First-principles data

When an O atom (bonded to 4 In; 2.60 Å from the defect) at an O vacancy (charge +2; the missing O was bonded to 3 In and 1 Zn; nearest metals Zn at 1.9 Å, In at 2.3 Å, In at 2.6 Å, In at 2.7 Å and In at 3.2 Å) in amorphous In-Zn oxide (In:Zn = 2:1) is calculated with DFT-r2SCAN (remark: not checked against measurements; a learned potential made the glass; without the cell's charged background, about 0.2 eV higher per unit of positive charge; with the core hole its sign may differ), the initial-state O 1s core-level shift (CLS) from the mean O binding energy in the defect-free film is 0.24 eV and the change in the atom's initial-state O 1s binding energy on introducing the defect is 0.45 eV.
When an O atom (bonded to 1 Ga and 3 Zn; to 1 Ga and 2 Zn without the defect; 3.61 Å from the defect) at an O vacancy (charge +2; the missing O was bonded to 1 Ga and 3 Zn; nearest metals Zn at 2.3 Å, Zn at 2.4 Å, Ga at 2.7 Å, Zn at 2.7 Å and Zn at 3.2 Å) in amorphous gallium-zinc oxide (1:5 Ga:Zn) is calculated with DFT-r2SCAN (remark: not checked against measurements; a learned potential made the glass; without the cell's charged background, about 0.2 eV higher per unit of positive charge; with the core hole its sign may differ), the initial-state O 1s core-level shift (CLS) from the mean O binding energy in the defect-free film is 0.02 eV and the change in the atom's initial-state O 1s binding energy on introducing the defect is 0.42 eV.
We ran DFT-r2SCAN on an O atom (bonded to 1 In and 2 Ga; 3.35 Å from the defect) at interstitial H (charge -1; as H on metal; nearest metals Ga at 1.6 Å, In at 2.0 Å, Ga at 2.9 Å, Ga at 3.1 Å and Ga at 3.1 Å) in amorphous InGaZnO4 of low density (5.24 g/cm³) (remark: not checked against measurements; a learned potential made the glass; usually not the lowest form at this charge; without the cell's charged background, about 0.2 eV higher per unit of positive charge; with the core hole its sign may differ) and found that its initial-state O 1s core-level shift (CLS) from the mean O binding energy in the defect-free film is 0.16 eV and its change in the atom's initial-state O 1s binding energy on introducing the defect is 0.08 eV.
We ran DFT-r2SCAN on an O atom (bonded to 2 In and 2 Ga; 3.67 Å from the defect) at an O vacancy (charge 0; the missing O was bonded to 4 In; nearest metals In at 1.6 Å, In at 2.0 Å, In at 2.2 Å, In at 2.6 Å and Ga at 3.7 Å) in amorphous oxide with a metal composition of In:Ga:Zn = 4:1:1 (remark: not checked against measurements; a learned potential made the glass; it may ionize in a larger cell; with the core hole its sign may differ) and found that its initial-state O 1s core-level shift (CLS) from the mean O binding energy in the defect-free film is 0.28 eV and its change in the atom's initial-state O 1s binding energy on introducing the defect is 0.13 eV.